First-principles data

SnWSe4 (P2/m)
functional: r2SCAN meta-GGA
density of states N(E) averaged over approximately E$_{F}$ ± 0.2 eV: 0.335 states/eV per atom

WS$_{2}$ (tungsten disulphide), two-dimensional structure, +1.5% in-plane biaxial strain
functional: PET-MAD-S 1.6 (machine-learned potential)
E$_{strained}$ − E$_{unstrained}$: 8.352 meV per atom
average in-plane stress (tensile positive): 2.964 N/m